Within r²SCAN, the (210) surface of NiZnP (F-43m) (no spin) is found to have a surface energy per unit area of 0.99 J/m2.

Within r2SCAN+rVV10, ZnIn<sub>2</sub>SnSb<sub>4</sub> (I-42m) is found to have a weighted surface energy of the Wulff shape of 0.62 J/m2, a fraction of the Wulff shape covered by the predominant {hkl} family of 46 %, an ECS flatness of 1, an elongation of the equilibrium morphology of 1.09, a degree of sphericity of the equilibrium crystal habit of 0.95 and a formation energy of a 5 nm nanoparticle of 0.023 eV/atom.